Computed values

- gaseous MgMe2⁺, doublet, cation of: dimethylmagnesium: ωB97X-D3(BJ) minimum Mg–C distance between central atom and ligand 2.126 angstrom, longest center-to-ligand Mg–C distance 2.213 angstrom, C–Mg–C interatomic angle 179 degrees
- gaseous MgCp(OtBu): PBE0-D3(BJ) shortest centre–ligand Mg–C bond length 2.300 angstrom, longest Mg-C bond length, centre to ligand 2.304 angstrom, distance from the central Mg to the ligand O atom 1.766 angstrom, central Mg atomic charge from intrinsic atomic orbitals 1.76 e, Bader charge of the central Mg atom 1.73 e